First-principles data

[hybrid DFT (HSE06)] wurtzite aluminum nitride, Os(Al), net spin 0 μB at charge +1 and 1 μB at charge 0: offset ΔQ of the potential energy curve minima for charge states +1 and 0 = 1.53 amu^½ Å, largest atomic displacement between the +1 and 0 charge states = 0.14 Å
[HSE06 ΔSCF on r2SCAN+rVV10 geometries] hydroxylated (0001) surface of α-Al₂O₃ with OH coverages of 5.1 nm⁻² (terminal) and 5.1 nm⁻² (bridging), surface O atom (bonded to 2 H and Al; donating an H bond to Cl; level with the adsorbate-free surface's top heavy atom; one of 2 alike) beside reacted HCl (split into Cl (with no bond to the surface) and H (on O)), coverage 0.73 per nm² (remark: its lab check passed, but had no case like this; other products may be lower): O 1s binding energy (referenced to the vacuum level of the adsorbate-free surface, calibrated to one measured line) = 540.50 eV, EB(O 1s) − EB(substrate O 1s) = 4.02 eV
[hybrid DFT (HSE06)] HfZrO4 (space group Pc), Si on Hf's site next to Si on Hf's site, polar orthorhombic phase, Hf and Zr in alternate (001) planes, charge +1, spin 1/2, about C1 symmetry, nucleus: Zr with 7 O at 2.04 to 2.33 Å, 2.33 Å from the atom with the most spin (remark: a lower, rearranged state exists; the isotropic part lacks core polarization): ⁹¹Zr anisotropic hyperfine coupling constant b (A∥ = a + 2b) = 0.38 MHz
[TASK on r2SCAN+rVV10 geometries] a shorted capacitor of polar (Pca21) Hf0.5Zr0.5O2 (001) between Ta-ended TaN(111) electrodes, 8 cation planes thick, ordered alloy, rock-salt TaN strained to fit the film, abrupt single-domain model, polarization counted from cubic fluorite, with 1 O removed for each outermost cation at its top interface, at the bottom electrode (remark: the same calculation in r2SCAN+rVV10 missed its lab check; an electrode reconstructed; includes any change in the interface's bonding): change in electron barrier height on polarisation reversal (pointing away from the electrode minus towards it) = -0.98 eV
[DFT (r2SCAN)] AlAs (F-43m) with Sn on 6.25% of the Al sites (1.4×10²¹ cm⁻³), periodic array of neutral dopants, at the undoped r2SCAN lattice, no spin-orbit coupling (remark: the same calculation in HSE06 missed its lab check): rigid-band conductivity effective mass of the pure host at the same free-electron density = 0.440 m₀, unscreened free-carrier plasma energy from rigid filling of the undoped host's conduction bands to the same electron concentration = 2.07 eV
[LAK ΔSCF on r2SCAN geometries] a-In–Ga–Zn–O with cation ratio In:Ga:Zn = 2:1:2, O atom (neighbours Ga at 1.86 Å (which has 5 O), Zn at 1.89 Å (5 O), Zn at 1.90 Å (4 O); 3.94 Å from the defect) at an O vacancy (charge +2; the missing O was bonded to 3 In and 1 Zn; nearest metals Zn at 2.0 Å, In at 2.2 Å, In at 2.6 Å, Zn at 2.8 Å and In at 3.2 Å) (remark: not checked against measurements; a learned potential made the glass; without the cell's charged background, about 0.2 eV higher per unit of positive charge): O 1s core-level shift (CLS) from the mean O binding energy in the pristine film = -0.36 eV
[optB88-vdW//rev-vdW-DF2] CHCHCHCHCH* formation from adsorbed cyclopentadienyl on Rh(100) (remark: the same calculation in rev-vdW-DF2 missed its lab check): activation barrier relative to the adsorbed reactant = 1.06 eV
[rev-vdW-DF2] Rh in place of one Ir atom 1.8 Å below the Ir(100) surface (remark: the real surface reconstructs, unlike this one): Δz of Rh from the topmost clean-surface atoms (positive outward) = -1.84 Å, off-site displacement of Rh = 0.02 Å, Rh–Ir NN distance = 2.65 Å, Bader effective charge of Rh = 0.16 e, maximum displacement of the host atoms = 0.02 Å